{"formula": "Sc2HfCdC", "sg": "P4/mmm, #123", "xc": "DFT-HSE06", "calculated band gap E_g [eV]": 0.00}
{"formula": "Pb4S6SeTe", "sg": "R3m", "xc": "DFT-PBEsol", "calculated band gap E_g [eV]": 0.00}